Computed values

Task: estimate the DFT-PBEsol result for Zr2RuZn [P4/mmm] (on the lattice of Ti2RuZn).
Answer: room-temperature resistivity 16 uOhm cm

Q: What does DFT (r2SCAN) give for Pd3InSnSe2 [R-3m]?
A: The V/N is 20 Å^3/atom.

Q: What does DFT (r2SCAN) give for Al2SiTe [I-42d] (+0.75% shear strain between [001] and [100]) (remark: without LO-TO splitting)?
A: The highest phonon wavenumber at q = 0 (without LO–TO splitting) is 470 cm-1.

Task: estimate the DFT-PBEsol result for YSc5WO12 [P1] (-2% biaxial strain in the (001) plane).
Answer: minimum optical phonon frequency ω_min at the Γ point (imaginary modes negative) 131.3 cm-1, direction-averaged optical dielectric constant 5.171 and isotropically averaged refractive index n(λ → ∞) 2.274

Task: estimate the hybrid DFT (HSE06) result for SrMgAsH [P3m1].
Answer: computed band-gap energy 2.3 eV

Q: What does SevenNet-0+D3(BJ) (machine-learned potential) give for Ba3Sr2N2S2 [Cm]?
A: The formation enthalpy is -1.2 eV atom⁻¹.

Task: estimate the GAM result for GaAl3P2Sb2 [R3m] (+3.6% shear strain between [11-20] and [1-100]) (remark: doubtful: the gap is so narrow that the bands may be crossed or inverted).
Answer: computed band-gap energy 0.0 eV

Q: What does r2SCAN-L give for AlB3P2As2 [Cmm2]?
A: The orientationally averaged effective hole mass (harmonic average) is 0.276 m_e.

Q: What does HISS give for Ni2Ge [P63/mmc] (-1% biaxial strain in the (11-20) plane)?
A: The V/N is 11 Å^3/atom.

Q: What does DFT (r2SCAN) give for Ba2Lu2O5 [P4/mmm] (-3% biaxial strain in the (001) plane) (remark: without LO-TO splitting)?
A: The highest phonon wavenumber at q = 0 (without LO–TO splitting) is 697 cm-1.

Task: estimate the HISS result for SrTi2Ir3 [P4/mmm].
Answer: V/N 17 Å^3/atom

Q: What does DFT-PBEsol give for cubic antiperovskite Rb3OBr (remark: without LO-TO splitting)?
A: The highest phonon wavenumber at q = 0 (without LO–TO splitting) is 182 cm-1.